crystal  symmetry  method  orientationally averaged effective hole mass (harmonic average) [m0]
Ag₂NaCl₃  I4/mmm, #139  r²SCAN+D4  0.742